DFT results

GGA-PBEsol predicts that monoclinic Ba$_{2}$Mg$_{2}$Sb$_{3}$ (C2/m, No. 12) (+1% [001] uniaxial strain) (remark: doubtful: the gap is so narrow that the bands may be inverted) has an electron effective mass of 0.39 mₑ. r2SCAN meta-GGA predicts that triclinic RbPH (P1, No. 1) (in the unit cell of CsPH) has an electron effective mass of 0.55 mₑ.